First-principles data

1. MgPdPt₂O₆ (space group Cmmm, no. 65), holes: HSE06+SOC thermoelectric power at 300 K and a carrier density of 1e+18 cm⁻³ 644 μV K⁻¹, thermoelectric power at 300 K and a carrier density of 1e+19 cm⁻³ 446 μV K⁻¹, thermoelectric power at 300 K and a carrier density of 1e+20 cm⁻³ 254 μV K⁻¹, thermoelectric power at 300 K and a carrier density of 1e+21 cm⁻³ 85 μV K⁻¹